{"compound": "V_O with added H near the a-Al2O3/a-SiO2 interface", "system": "2.1 Å from interface 1 on the amorphous Al2O3 side", "method": "r2SCAN", "remark": "one site in one model; an unsure charge correction; a lower structure may be missing; the passivant doesn't stay bonded at the defect; its depth differs with its charge; not checked against measurements", "E_bind (> 0 if bound) relative to interstitial H 2.1 Å into amorphous Al2O3, E_F at VBM (a-Al2O3) [eV]": -0.60}